DFT results

## the reaction AlI3* → AlI2* + I* on Al-terminated θ-CuAl2(001) precovered with 2.2 dmap per nm², 1.83 nm² cell, dmap: 1-dimethylamino-2-propoxide
rev-vdW-DF2 results
remark: this method missed its lab check on clean surfaces' barriers; the surface itself rearranges; the clean surface's cell may differ in width; the clean surface's value is doubtful
change in apparent activation energy relative to the clean surface, both measured from the gas phase: 0.15 eV

## a-InGaZnO<sub>4</sub> (6.9 OH/nm²), band of the O-H stretch of OH bonded to Ga (one mode per cell) at the reacting site before the step O-SnMe3* + H2O → O-SnMe2(OH)* + CH4 (earlier: SnMe4 binds at O-H and loses Me as CH4), 1.2 nm² cell
PBEsol results
remark: not checked against measurements; one small patch, and a learned potential made the glass; rough, from few k-points
I<sub>IR</sub> per cell (in-plane, x + y): 21 km/mol